Calculated properties

r2SCAN+rVV10 predicts that triclinic Lu$_2$Te$_5$O$_{13}$ (P$\bar{1}$) has an effective electron mass at 14° to the [01$\bar{1}$] direction of 0.86 m₀, an effective electron mass at 16° to the [110] direction of 1.4 m₀ and an effective electron mass at 26° to the [1$\bar{1}$0] direction of 1.9 m₀.
r2SCAN+rVV10 predicts that monoclinic C$_6$H$_{10}$ClN$_3$ (C2/c) has an electron effective mass m$_e$* along the c direction of 4.4 m₀ and an effective electron mass in the b direction of 13 m₀.